AgSnBi(100) (No. 107), film 8.4 angstroms in thickness
functional: DFT-LDA
surface energy σ: 0.62 J m⁻²

Pd5Ag4(100) (No. 139), film 8.4 angstroms in thickness
functional: EAM (force field)
surface energy σ: 1.46 J m⁻²

CdZn3Se2Te2(11-20) (No. 160), film 6.3 angstroms in thickness
functional: r2SCAN meta-GGA
surface energy σ: 0.35 J m⁻²

La2AgCu(100) (No. 31), film 4.7 angstroms in thickness
functional: r2SCAN meta-GGA
surface energy σ: 0.92 J m⁻²

La3W2N6(101) (No. 139), film 11.7 angstroms in thickness
functional: r2SCAN+SOC
remark: doubtful: it includes the strain energy of another functional's geometry
surface energy σ: 1.33 J m⁻²

MgCdZn2Te4(11-20) (No. 156), film 6.6 angstroms in thickness
functional: r2SCAN meta-GGA
surface energy σ: 0.28 J m⁻²

Nb2Co2In (P4/mbm), (100) surface, 7.0 Å film
functional: DFT (PBEsol)
surface energy σ: 2.36 J m⁻²

CoGa2Al6 (Immm), (001) surface, 6.2 Å film
functional: MACE-MPA-0 (machine-learned potential)
surface energy σ: 0.80 J m⁻²

CaNi2P4 (Fddd), (100) surface, 6.4 Å film
functional: r2SCAN+rVV10
remark: doubtful: it includes the strain energy of another functional's geometry
surface energy σ: 1.06 J m⁻²

ScZr2Co(100) (No. 62), film 9.2 angstroms in thickness
functional: r2SCAN meta-GGA
surface energy σ: 1.84 J m⁻²

RbBiF6 (R-3), (11-20) surface, 7.8 Å film
functional: DFT (PBEsol)
surface energy σ: 0.07 J m⁻²

TiNbCAs(11-20) (No. 164), film 4.9 angstroms in thickness
functional: r2SCAN+D3(BJ)-ATM
surface energy σ: 2.53 J m⁻²

disodium chromate(100) (No. 121), film 5.5 angstroms in thickness
functional: r2SCAN meta-GGA
surface energy σ: 0.27 J m⁻²

Ta5W4Pd(110) (No. 123), film 9.1 angstroms in thickness
functional: DFT (PBEsol)
surface energy σ: 2.88 J m⁻²

indium(III) phosphide(110), film 18.7 angstroms in thickness
functional: r2SCAN meta-GGA
surface energy σ: 0.73 J m⁻²
measured: surface energy 0.86 J/m² (single crystal, (110) face, indentation bend fracture)

BaNiSi (Cmce), (001) surface, 3.8 Å film
functional: r2SCAN meta-GGA
surface energy σ: 1.07 J m⁻²